Computed values

r²SCAN+U+rVV10 run on beryllium indium vanadium fluoride (BeInVF6) (P1, #1) finished: exfoliation energy = 15.8 meV/Å², exfoliation energy = 40 meV/atom, exfoliation energy without relaxing the layer = 25.4 meV/Å², layer step in vacuum level = 1.39 eV
r²SCAN run on (110) antiperovskite Mn3PtN surface (Pm-3m, #221), terminated by a half layer of Mn, with MnPtN beneath finished: outer atoms move out from slab middle (Mn) = -0.29 Å
r²SCAN run on (010) vanadium monosulfide surface (Cmcm, #63), S-terminated, with 2 V beneath finished: filled surface states above valence top = 0.20 eV, empty surface states below conduction bottom = 0.27 eV, tensile surface stress averaged over directions = 0.8 N/m
r²SCAN with HSE06 band edges run on bismuth niobium oxide (Bi7Nb3O18) (P1, #1), missing oxygen atom (V_O), 1a position (0.31, 0.47, 0.93), optimal growth conditions for forming this defect (remark: further charges may be stable) finished: formation energy with Fermi level at valence band top (charge +2) = -3.52 eV, formation energy with Fermi level at valence band top (charge +1) = -0.94 eV, formation energy with Fermi level at valence band top (charge 0) = 1.58 eV
r²SCAN+U run on Ni(VO)2(PO4)2·4H2O (I4/m, #87), neutral missing nickel atom (Va_Ni), Ni-rich growth conditions finished: defect formation energy = 4.0 eV
r²SCAN run on (100) zinc cyanamide surface (I-42d, #122), Zn-terminated, with CN2 beneath finished: filled surface states above valence top = 0.13 eV, empty surface states below conduction bottom = 0.42 eV, tensile surface stress averaged over directions = -1.0 N/m
HSE06 run on silver cadmium aluminum sulfide (AgCd2AlS4) (I-42m, #121), missing cadmium atom (V_Cd) finished: transition level above valence band (-1/-2) = 0.95 eV, transition level below conduction band (-1/-2) = 1.52 eV
r²SCAN+rVV10 with HSE06 band edges run on Al2SiTe (I-42d, #122), fluorine dopant on a tellurium site (F_Te), in the growth limit that most favours this defect (remark: further charges may be stable) finished: formation energy with Fermi level in mid gap = 2.82 eV
HSE06 run on (21-31) α-zinc silicate surface, Zn-terminated, with Zn and 3 O beneath, from the bulk band edges finished: electron affinity = 3.6 eV
r²SCAN run on zinc telluride, hafnium interstitial migration, q = +2 finished: migration barrier (in all three dimensions) = 0.93 eV
r²SCAN with HSE06 band edges run on aluminum orthovanadate (P-1, #2), hydrogen interstitial (H_i), in the growth limit that most favours this defect finished: formation energy with Fermi level in mid gap = 0.17 eV
DD-RSH-CAM run on strontium tantalum oxide (Sr4Ta2O9) (P6_3/m, #176), hydrogen interstitial (H_i) finished: transition level above valence band (+1/-1) = 5.17 eV, transition level below conduction band (+1/-1) = 2.45 eV